Simulation summary

Within DFT-PBEsol, the (010) surface of K2CdO2 in Pbcn (9.2 Å film) is found to have an ionization potential of 3.38 eV. Within TASK, the Ba₂CdAsBi (100) surface in Cmc2₁, no. 36 (4.7 Å thick film) is found to have an ionization potential of 1.94 eV. the ordered Cd₀.₂Zn₀.₈Se₀.₂Te₀.₈ (11-20) surface in R3m, no. 160 (6.4 Å thick film) was studied in DFT-r2SCAN, where its ionization potential equals 5.57 eV. Within HSE06+D3, a sheet of ordered In₀.₅Ga₀.₅Se₀.₅Te₀.₅ in P3m1, no. 156 (1-layer) (remark: doubtful) is found to have an ionization potential of 5.78 eV. A sheet of MgTeMoO₆ in P2₁2₁2, no. 18 (2-layer stack) was studied in optB88-vdW, where its ionization potential equals 8.14 eV. the α-PbO2-type magnesium difluoride (010) surface (11.1 Å thick film) was studied in DFT-r2SCAN, where its ionization potential equals 9.03 eV. Within DFT-HSE06, Cr on the W site in a sheet of ordered W₀.₅Mo₀.₅Te₂ (1 of 6 replaced) is found to have an ionization potential of 5.17 eV. Within DFT-HSE06, the ordered Sc₀.₈Ga₀.₂N (001) surface in Immm, no. 71 (7.8 Å thick film) is found to have an ionization potential of 3.63 eV. the ordered Sn₀.₅Ge₀.₂₅Si₀.₂₅ (100) surface in Ama2, no. 40 (film thickness: 8.5 Å, termination: H) was studied in DFT-r2SCAN, where its ionization potential equals 4.66 eV. the U₂O₂Te (101) surface in I4/mmm, no. 139 (7.4 Å thick film) was studied in DFT-r2SCAN, where its ionization potential equals 2.47 eV. Within DFT-r2SCAN, the Rb₂MgCl₂I₂ (100) surface in I4/mmm, no. 139 (7.6 Å thick film) is found to have an ionization potential of 5.44 eV. the ordered Mg₀.₅Zn₀.₅O (001) surface in I4₁/amd, no. 141 (10.6 Å thick film) was studied in HSEsol, where its ionization potential equals 5.55 eV. Within PBEsol+D3(BJ), the thortveitite-type dicalcium diarsenate (110) surface (11.1 Å thick film) (remark: doubtful: the cells may differ in a second way, such as a distortion that only some of them made, so their differences needn't come from the stated change) is found to have an ionization potential of 6.48 eV. Within DFT-r2SCAN, the (11-20) surface of LiNbO2 in R3m (5.8 Å film) is found to have an ionization potential of 3.01 eV. A sheet of CaSn₂S₅ in Pmmn, no. 59 (3-layer stack) was studied in N12, where its ionization potential equals 6.17 eV. Within DFT-HSE06, the ordered Cd₀.₂Hg₀.₄Zn₀.₄Se (010) surface in Imm2, no. 44 (8.3 Å thick film) is found to have an ionization potential of 5.93 eV. Within DFT (LDA), the (010) surface of MgCdS2 in Pmc21 (7.0 Å film) is found to have an ionization potential of 6.56 eV. Within SCAN+rVV10, the SrSnF₆ (001) surface in Fm-3m, no. 225 (8.7 Å thick film) is found to have an ionization potential of 9.68 eV. the ordered In₀.₄Al₀.₆As (010) surface in Cm, no. 8 (4.1 Å thick film) was studied in DFT-PBEsol, where its ionization potential equals 5.43 eV. the Ga₃As₂Sb (110) surface in Cmc2₁, no. 36 (12.1 Å thick film) was studied in DFT-r2SCAN, where its ionization potential equals 5.06 eV. Within r2SCAN-L, a sheet of Co₂TeO₃Cl₂ is found to have an ionization potential of 6.48 eV. Within DFT-HSE06, the RbCl₂F (110) surface in P4/mmm, no. 123 (8.4 Å thick film) is found to have an ionization potential of 7.28 eV. the ordered Sc₀.₂In₀.₆Al₀.₂N (100) surface in Imm2, no. 44 (6.9 Å thick film) was studied in DFT-PBEsol, where its ionization potential equals 4.99 eV. the Zn₂Sn₂GeO₈ (100) surface in C2/m, no. 12 (5.2 Å thick film) was studied in AM05, where its ionization potential equals 6.86 eV. The (11-20) surface of NaAcTe2 in R-3m (9.4 Å film) was studied in DFT-PBEsol, where its ionization potential equals 4.49 eV. Within DFT-r2SCAN, a sheet of Ca₂PbI₆ in P-31m, no. 162 (3-layer stack) is found to have an ionization potential of 6.67 eV. A sheet of CoAlCl6 in C2 (3 layers) was studied in DFT-HSE06, where its ionization potential equals 8.51 eV. The (110) surface of SrV3O8 in C2/m (14.0 Å film) was studied in DFT (LDA), where its ionization potential equals 4.79 eV. Within DFT-HSE06, the YCuS₂ (001) surface in P2₁2₁2₁, no. 19 (12.4 Å thick film) is found to have an ionization potential of 6.21 eV. A sheet of TlHCl2 in P21/m (2 layers) was studied in DFT-HSE06, where its ionization potential equals 7.32 eV. Within WC, the (100) surface of In2GaAlTe4 in C2 (10.5 Å film) (remark: doubtful: the cells may differ in a second way, such as a distortion that only some of them made, so their differences needn't come from the stated change) is found to have an ionization potential of 5.00 eV. Within PBE0@PBE, a sheet of BiSbTe₂Se is found to have an ionization potential of 5.89 eV.